Computed values

Formula	Space group	System	Method	Computed smallest valence-to-conduction band gap at the same k-point [eV]
ordered GeAs0.5P0.5	Cm	sheet, N = 2 layers	PBE0@PBE	2.086